Calculated properties

crystal  space group  system  functional  electron band mass [mₑ]
CO₂  No. 136  at 0.5 GPa  r2SCAN+D3(BJ)  0.71
InAl3AsSb3  R3m  -  LAK  0.11
Hf2SnSSe5  Cm  -  r2SCAN+D3(BJ)  0.43
ZrSnS2Se2  P-3m1  -  mTASK  0.64